RuHfN$_2$ (P$\bar{6}$m2, no. 187), lattice parameters set to HfZrN$_2$ values by DFT-PBE => average nearest-neighbor distance 2.280 Å, ⟨d$_{NN}$⟩ (Ru site, 6-fold coordination) 2.300 Å
Mo$_4$S$_5$SeTe$_2$ (P3m1, no. 156), -4.5% equibiaxial strain in (0001), other strain components zero by rev-vdW-DF2 => average nearest-neighbor distance 2.452 Å, minimum distance from Mo to its nearest neighbors 2.380 Å, longest center-to-vertex distance in the Mo coordination polyhedron 2.704 Å